Calculated properties

Within r²SCAN on r²SCAN+rVV10 geometries, Na_Pb at the 180° (100) domain wall in tetragonal PbTiO3 (epitaxially strained to SrTiO3 (a and b fixed), charge state q = -1, defect at fractional coordinates (0, 0, 0) of the non-polar parent cell, one defect per 65 Å² of wall, planar wall motion) (remark: not checked against measurements; uncorrected for its images' field, which can attract the wall) is found to have a migration barrier for the domain-wall step through the defect, easier direction of 0.278 eV, an energy barrier for the domain wall to step through the defect in the harder direction of 0.374 eV, an overall DW propagation barrier across the defect site (easier direction) of 0.438 eV and an Ea for domain-wall motion past the defect (overall, hard direction) of 0.439 eV.

the reaction CCHCCHO* → CCHO* + CHC* on Mo(321) was studied in non-spin-polarized r²SCAN+rVV10//rev-vdW-DF2 in VASP (remark: the same calculation in rev-vdW-DF2 missed its lab check; these minima needn't be the lowest), where its forward reaction barrier relative to the local minimum directly before the TS equals 0.090 eV and its reverse Ea from the product-side minimum next to the TS equals 0.890 eV.